First-principles data

According to DFT (r2SCAN), Al5As4Sb [R3m, #160] has a hole mass (harmonic mean over directions) of 0.293 m_e.